Simulation summary

1. monoclinic CaO8P2Si (C2/m): HSE06+BSE binding energy of the lowest Q = 0 exciton 0.971 eV, optical gap (lowest bright exciton) 6.869 eV, refractive index at 589 nm including excitonic effects 1.704
2. tetragonal BO4Ta (I4_1/amd): HSE06+BSE binding energy of the lowest Q = 0 exciton 0.524 eV, optical gap (lowest bright exciton) 4.764 eV, refractive index at 589 nm including excitonic effects 2.261